At the HSE06-D3(BJ)//r2SCAN+rVV10 level, the reaction Sn(CH3CN)2* + 4 F* → Sn vacancy + SnF4(CH3CN)2(g) at a top Sn atom (originally bonded to 6 F) on (001)-oriented SnF₄ surface (1.65 nm² cell) (remark: not checked against measurements; a state may be metastable) shows an energy change on desorption of the etch product of 4.15 eV.

At the HSE06-D3(BJ)//r2SCAN+rVV10 level, the reaction Sc(acnac)3* → Sc vacancy + Sc(acnac)3(g) (acnac = 4-iminopent-2-en-2-olate) at a top Sc atom (originally bonded to 5 F) on ScF3(100) at its fivefold site (1.62 nm² cell) (remark: not checked against measurements; a state may be metastable; crowded by its periodic images; includes a rearrangement of the surface; the vacancy's form may be peculiar to r2SCAN+rVV10) shows an energy change on desorption of the etch product of 4.18 eV.

At the ωB97M-V//r2SCAN+rVV10 level, the reaction Cu(CO)* + Cl* → Cu vacancy + CuCl(CO)(g) at a top Cu atom (originally bonded to 3 Cl) on (110)-oriented CuCl surface (1.60 nm² cell) (remark: not checked against measurements; the whole slab distorted, so it may not be the real surface) shows an energy change on desorption of the etch product of 1.77 eV.

According to ωB97M-V//r2SCAN+rVV10, the reaction Hf(Me2amd)2* + 2 F* → Hf vacancy + HfF2(Me2amd)2(g) (Me2amd = N,N'-dimethylacetamidinate) at a top Hf atom (originally bonded to 6 F) on glassy HfF₄ (1.39 nm² cell) (remark: not checked against measurements; a state may be metastable; one site of one small amorphous model) has an energy change on desorption of the etch product of 3.61 eV.

According to rev-vdW-DF2//r2SCAN+rVV10, the reaction Ga(tfac)3* → Ga vacancy + Ga(tfac)3(g) (tfac = trifluoroacetylacetonate) at a top Ga atom (originally bonded to 5 F) on 5-fold site on the GaF₃(011̄2) surface (2.01 nm² cell) (remark: not checked against measurements; a state may be metastable) has an energy change on desorption of the etch product of 1.88 eV.

At the RPBE//r2SCAN+rVV10 level, the reaction Zr(dmae)2* + 2 F* → Zr vacancy + ZrF2(dmae)2(g) (dmae = 2-dimethylaminoethoxide) at a top Zr atom (originally bonded to 6 F; already out on the surface, 6.4 Å from its lattice site) on fluorinated monoclinic ZrO₂(1̄11) surface at a F coverage of 18.0 nm⁻² (in a rebuilt form of the surface, 1.33 nm² cell) (remark: not checked against measurements; includes a rearrangement of the surface; the surface has many rebuilt forms, and lower ones may exist; the surface is metastable, as it has a lower form) shows an energy change on desorption of the etch product of -0.09 eV.

According to RPBE//r2SCAN+rVV10, the reaction Li(acnac)* → Li vacancy + Li(acnac)(g) (acnac = 4-iminopent-2-en-2-olate) at a top Li atom (originally bonded to 5 F) on (100)-oriented LiF surface (1.18 nm² cell) (remark: not checked against measurements) has an energy change on desorption of the etch product of 1.18 eV.

At the RPBE//r2SCAN+rVV10 level, the reaction Al(CO)* + 3 F* → Al vacancy + AlF3(CO)(g) at a top Al atom (originally bonded to 5 F) on glassy AlF₃ (1.39 nm² cell) (remark: not checked against measurements; a state may be metastable; one site of one small amorphous model) shows an energy change on desorption of the etch product of 1.89 eV.